Q: What does PBEsol give for ZnSbTe2Cl in C2/m (remark: doubtful)?
A: The electron effective mass m* is 0.24 m_e.

Task: estimate the SCAN+rVV10 result for AuCsClF2 in No. 12 (remark: doubtful).
Answer: electron effective mass m* 6.06 m_e

Q: What does r2SCAN give for Sn2SrBaF12 in No. 166?
A: The electron effective mass m* is 0.61 m_e.

Q: What does r2SCAN+D3(BJ) give for Mg2Zn3S4Se in I-4m2?
A: The electron effective mass m* is 0.22 m_e.

Task: estimate the PBEsol result for Tl3Cs2IBr4 in No. 8.
Answer: electron effective mass m* 0.77 m_e

Q: What does PBEsol give for Si3GeC4 in No. 38?
A: The electron effective mass m* is 0.36 m_e.

Q: What does optB88-vdW give for GaAlAgLiS4 in No. 82?
A: The electron effective mass m* is 0.28 m_e.

Q: What does r2SCAN give for HgCu2SiTe3S in No. 8 (remark: doubtful: the gap is so narrow that the bands may be inverted)?
A: The electron effective mass m* is 0.16 m_e.

Q: What does r2SCAN give for Rh4Ti4AsP3 in No. 215?
A: The electron effective mass m* is 0.60 m_e.

Task: estimate the r2SCAN+rVV10 result for Cd3Mg2S4Se in No. 44.
Answer: electron effective mass m* 0.20 m_e

Q: What does r2SCAN+D3(BJ) give for Al4InP2As3 in No. 8 (remark: doubtful)?
A: The electron effective mass m* is 0.33 m_e.

Task: estimate the r2SCAN result for Ga5PAs4 in No. 119.
Answer: electron effective mass m* 0.07 m_e

Q: What does HSE06 give for BeZnSiGeAs4 in I-4?
A: The electron effective mass m* is 0.31 m_e.

Task: estimate the LDA result for NbCoPb in F-43m.
Answer: electron effective mass m* 1.27 m_e

Task: estimate the HSE06+D3(BJ) result for a nanosheet of ZrS2Br2 in No. 2 (4 layers).
Answer: electron effective mass m* 3.00 m_e

Q: What does PBEsol give for In2HfSiO7 in Cm?
A: The electron effective mass m* is 0.41 m_e.

Task: estimate the PBEsol result for Cu2ScYO2Se2 in No. 99.
Answer: electron effective mass m* 2.08 m_e

Q: What does SCAN give for Bi2CaO6 in No. 162?
A: The electron effective mass m* is 0.35 m_e.

Task: estimate the GAM result for Cu2CaSiTe4 in Fmm2.
Answer: electron effective mass m* 0.64 m_e

Q: What does PBEsol give for ReZnF6 in No. 148?
A: The electron effective mass m* is 2.46 m_e.

Q: What does PBEsol give for Mg2Si3O8 in No. 12?
A: The electron effective mass m* is 0.40 m_e.

Q: What does r2SCAN give for AuCa2AsO6 in No. 12 (remark: doubtful)?
A: The electron effective mass m* is 3.04 m_e.

Q: What does PBEsol give for Bi4Ca4Sr3BaS2 in No. 38?
A: The electron effective mass m* is 0.21 m_e.

Q: What does r2SCAN give for Zr2TiS6 in C2/m (remark: doubtful)?
A: The electron effective mass m* is 0.76 m_e.

Q: What does r2SCAN give for SrBa2Na3AsSb2 in No. 38?
A: The electron effective mass m* is 0.29 m_e.

Q: What does TM give for SrAs2Se3S in P1?
A: The electron effective mass m* is 0.28 m_e.

Q: What does HISS give for a sheet of Mo3S2Se3Te in Cm (2 layers)?
A: The electron effective mass m* is 0.43 m_e.

Q: What does rVV10 give for a nanosheet of InAgP2Se6 in No. 163 (2 layers)?
A: The electron effective mass m* is 0.16 m_e.

Task: estimate the PBEsol+D3(BJ) result for Rb2KCs3S6 in No. 44.
Answer: electron effective mass m* 0.78 m_e

Task: estimate the HSE06 result for GaHg2AgSe2S2 in No. 42.
Answer: electron effective mass m* 0.09 m_e

Task: estimate the r2SCAN result for In2Y4O9 in No. 8.
Answer: electron effective mass m* 0.39 m_e

Task: estimate the LMBJ result for Sn2Zn3SiO9 in No. 5.
Answer: electron effective mass m* 0.50 m_e